{"formula": "double perovskite YBa2SbO6", "sg": "Fm-3m", "xc": "WC", "volume [Å³/atom]": 15.0}
{"formula": "ZrTaSnTe6", "sg": "P3m1", "xc": "r2SCAN+D3(BJ)", "volume [Å³/atom]": 30.2}